Simulation summary

Crystal  Space group  experiment  Theory  Result
trigonal Cs$_{5}$H$_{23}$  P3  -  r2SCAN  density ρ 1.88 g/cm³; decomposition energy ΔE$_{d}$ (compound minus competing phases) 25 meV atom⁻¹; cohesive energy 2.11 eV atom⁻¹
orthorhombic PaUO$_{5}$  Ima2  -  r2SCAN+rVV10  density ρ 9.37 g/cm³; cohesive energy 7.54 eV atom⁻¹
monoclinic lithium vanadium oxyfluoride  C2/m  -  r2SCAN+U  density ρ 3.67 g/cm³; decomposition energy ΔE$_{d}$ (compound minus competing phases) 51 meV atom⁻¹
BaAc2Bi2S  P-3m1  -  optB86b-vdW  density ρ 7.72 g/cm³; decomposition energy ΔE$_{d}$ (compound minus competing phases) 79 meV atom⁻¹; DOS at the Fermi level 0.24 per eV per atom
Li2LuScO4  P21/m  -  r2SCAN  density ρ 5.66 g/cm³; decomposition energy ΔE$_{d}$ (compound minus competing phases) 27 meV atom⁻¹; cohesive energy 6.05 eV atom⁻¹
tetragonal Zr$_{5}$Si$_{3}$  I4/mcm  Zr5Si3 (P63/mcm): density = 6.04 g/cm³ (X-ray)  r2SCAN  density ρ 5.87 g/cm³; decomposition energy ΔE$_{d}$ (compound minus competing phases) 55 meV atom⁻¹; cohesive energy 6.14 eV atom⁻¹; DOS at the Fermi level 0.81 per eV per atom
TlSbS2  C2/c  TlSbS2 (weissbergite, P-1): density = 6.1 g/cm³ (X-ray)  r2SCAN+rVV10  density ρ 5.97 g/cm³; decomposition energy ΔE$_{d}$ (compound minus competing phases) 21 meV atom⁻¹; cohesive energy 3.22 eV atom⁻¹
Os2NbAl  Fm-3m  -  r2SCAN  density ρ 13.99 g/cm³; decomposition energy ΔE$_{d}$ (compound minus competing phases) -197 meV atom⁻¹; cohesive energy 7.12 eV atom⁻¹; DOS at the Fermi level 0.06 per eV per atom
orthorhombic LiMg$_{5}$Sn$_{3}$  Imm2  -  PBE  density ρ 3.43 g/cm³; decomposition energy ΔE$_{d}$ (compound minus competing phases) 23 meV atom⁻¹; cohesive energy 2.27 eV atom⁻¹; DOS at the Fermi level 0.33 per eV per atom
hexagonal In$_{2}$TeSe$_{2}$  P6$_{1}$  -  r2SCAN+rVV10  density ρ 5.40 g/cm³; decomposition energy ΔE$_{d}$ (compound minus competing phases) 27 meV atom⁻¹; cohesive energy 3.20 eV atom⁻¹
trigonal Ni$_{6}$Fe$_{2}$O$_{9}$  P$\bar{3}$1m  -  r2SCAN+U  density ρ 6.15 g/cm³; decomposition energy ΔE$_{d}$ (compound minus competing phases) 48 meV atom⁻¹
tetragonal K$_{2}$MgH$_{4}$  I4/mmm  -  r2SCAN  density ρ 1.63 g/cm³; decomposition energy ΔE$_{d}$ (compound minus competing phases) -12 meV atom⁻¹; cohesive energy 2.17 eV atom⁻¹
orthorhombic Ta$_{3}$IrB$_{3}$  Cmcm  -  PBE  density ρ 15.30 g/cm³; decomposition energy ΔE$_{d}$ (compound minus competing phases) 42 meV atom⁻¹; cohesive energy 7.95 eV atom⁻¹; DOS at the Fermi level 0.25 per eV per atom
LaYRu3Si3  P4/nmm  -  r2SCAN  density ρ 6.97 g/cm³; decomposition energy ΔE$_{d}$ (compound minus competing phases) 6 meV atom⁻¹; cohesive energy 6.04 eV atom⁻¹; DOS at the Fermi level 0.48 per eV per atom
cubic potassium tetrafluorozincate  Fd$\bar{3}$m  -  r2SCAN  density ρ 3.00 g/cm³; decomposition energy ΔE$_{d}$ (compound minus competing phases) 118 meV atom⁻¹; cohesive energy 3.71 eV atom⁻¹
tetragonal ZrNi$_{4}$As$_{2}$  P4$_{2}$/mnm  -  r2SCAN  density ρ 8.58 g/cm³; cohesive energy 4.86 eV atom⁻¹; DOS at the Fermi level 0.74 per eV per atom
RbZn3Sb3  Fmmm  -  r2SCAN  density ρ 5.02 g/cm³; decomposition energy ΔE$_{d}$ (compound minus competing phases) 36 meV atom⁻¹; cohesive energy 2.06 eV atom⁻¹; DOS at the Fermi level 0.21 per eV per atom
orthorhombic Ba$_{2}$Rh$_{3}$PtP$_{4}$  C222  -  r2SCAN  density ρ 7.47 g/cm³; decomposition energy ΔE$_{d}$ (compound minus competing phases) 79 meV atom⁻¹; cohesive energy 4.98 eV atom⁻¹; DOS at the Fermi level 0.86 per eV per atom
KBaMg3As3  Pmmn  -  r2SCAN+rVV10  density ρ 3.64 g/cm³; decomposition energy ΔE$_{d}$ (compound minus competing phases) 48 meV atom⁻¹; cohesive energy 3.22 eV atom⁻¹
monoclinic Ba(OH)F·H$_{2}$O  Pm  -  r2SCAN+rVV10  density ρ 4.56 g/cm³; cohesive energy 4.30 eV atom⁻¹
orthorhombic vanadium monosulfide  Cmcm  VS (phase not stated): density = 4.89 g/cm³  r2SCAN  density ρ 4.38 g/cm³; cohesive energy 5.13 eV atom⁻¹
cristobalite-type boron phosphate  I$\bar{4}$  density = 2.804 g/cm³ (tetragonal, X-ray density, grown by chemical transport)  r2SCAN  density ρ 2.79 g/cm³; decomposition energy ΔE$_{d}$ (compound minus competing phases) -185 meV atom⁻¹; cohesive energy 5.97 eV atom⁻¹
Rb3Lu2CrO6  C2/m  -  r2SCAN  density ρ 6.91 g/cm³; decomposition energy ΔE$_{d}$ (compound minus competing phases) 52 meV atom⁻¹; cohesive energy 5.22 eV atom⁻¹
monoclinic NaFe$_{3}$O$_{2}$N$_{2}$  P2$_{1}$  -  r2SCAN  density ρ 4.35 g/cm³; decomposition energy ΔE$_{d}$ (compound minus competing phases) 102 meV atom⁻¹; cohesive energy 4.66 eV atom⁻¹
orthorhombic chromium disilicide  Fddd  CrSi2 (P6222): density = 4.98 g/cm³ (300 K)  r2SCAN  density ρ 5.18 g/cm³; decomposition energy ΔE$_{d}$ (compound minus competing phases) 63 meV atom⁻¹; cohesive energy 4.48 eV atom⁻¹
Heusler YCu$_{2}$In  -  -  r2SCAN  density ρ 7.66 g/cm³; decomposition energy ΔE$_{d}$ (compound minus competing phases) 42 meV atom⁻¹; cohesive energy 3.94 eV atom⁻¹; DOS at the Fermi level 0.33 per eV per atom
triclinic C$_{2}$NS$_{2}$Cl$_{3}$  P$\bar{1}$  -  r2SCAN+D4  density ρ 2.10 g/cm³; decomposition energy ΔE$_{d}$ (compound minus competing phases) 174 meV atom⁻¹
Na3GdCl6  R-3  -  PBE  density ρ 2.56 g/cm³; decomposition energy ΔE$_{d}$ (compound minus competing phases) -9 meV atom⁻¹; cohesive energy 3.60 eV atom⁻¹
tetragonal Ti$_{2}$Rh$_{2}$SnSb  I$\bar{4}$2d  -  PBEsol  density ρ 7.99 g/cm³; DOS at the Fermi level 1.21 per eV per atom
RbNa5O3  P4/nmm  -  r2SCAN  density ρ 3.03 g/cm³; decomposition energy ΔE$_{d}$ (compound minus competing phases) 4 meV atom⁻¹; cohesive energy 2.93 eV atom⁻¹
ScW2Re2B5  Cmcm  -  r2SCAN  density ρ 13.36 g/cm³; cohesive energy 7.06 eV atom⁻¹; DOS at the Fermi level 0.38 per eV per atom
Sc2Be17  R-3m  Sc2Be17 (phase not stated): density = 2.146 g/cm³ (X-ray density)  PBE  density ρ 2.26 g/cm³; cohesive energy 3.95 eV atom⁻¹; DOS at the Fermi level 0.20 per eV per atom